C₂H₆NO₄RbS₂ (P2₁/c, No. 14) was studied in r2SCAN+rVV10, where its mean Bader basin volume (Rb) equals 26.5 Å³, its mean Bader basin volume (C) equals 11.1 Å³, its mean Bader basin volume (O) equals 18.2 Å³, its mean Bader basin volume (N) equals 16.2 Å³, its mean Bader basin volume (H) equals 5.9 Å³ and its mean Bader basin volume (S) equals 5.5 Å³.
Within r2SCAN, Ti₅CrIr₄ intermetallic (P4/mmm, No. 123) is found to have a mean Bader basin volume (Ti) of 9.3 Å³, a mean Bader basin volume (Cr) of 16.0 Å³ and a mean Bader basin volume (Ir) of 21.1 Å³.
Within r2SCAN, SrPdGe3 (I4mm) is found to have a mean Bader basin volume (Sr) of 18.7 Å³, a mean Bader basin volume (Pd) of 21.9 Å³ and a mean Bader basin volume (Ge) of 20.9 Å³.
Rb₂EuMgBi₂ intermetallic (P4̄m2, No. 115) was studied in r2SCAN+rVV10, where its mean Bader basin volume (Rb) equals 33.9 Å³, its mean Bader basin volume (Eu) equals 24.3 Å³, its mean Bader basin volume (Mg) equals 11.8 Å³ and its mean Bader basin volume (Bi) equals 67.2 Å³.